Simulation summary

Fe-Pd compound Fe3Pd5 (P4/mmm), (110) surface, 3.8 Å slab
functional: r²SCAN
work function Φ: 4.75 eV

L12 TaRh3 (111), 6.7 Å slab
functional: r²SCAN
work function Φ: 5.05 eV

chromium platinum boride (Cr2Pt6B), (111) slab, around 14 Å in thickness, indices relative to the ordered structure's axes, outermost Cr exchanged for W
functional: r²SCAN
work function Φ: 5.48 eV

Mg-Rh-In compound Mg2Rh3In (P4/mmm), (110) surface, 6.6 Å slab
functional: r²SCAN+SOC
work function Φ: 4.37 eV

La-Sc-Ti-Ir compound LaScTiIr2 (I-4m2), (100) surface, 6.4 Å slab
functional: r²SCAN
work function Φ: 3.50 eV

Ni3AsS (Pmc21), (010) surface, 12.9 Å film
functional: PBEsol
work function Φ: 4.78 eV

Mg2Y3Sc (P4/mmm), (101) surface, 7.0 Å film
functional: PBEsol
remark: doubtful: the cells may differ in a second way, such as a distortion that only some of them made, so their differences needn't come from the stated change
work function Φ: 3.23 eV

Ru-Au-Al compound Ru2AuAl3, (110) slab, around 11 Å in thickness, indices relative to the ordered structure's axes
functional: r²SCAN
work function Φ: 4.79 eV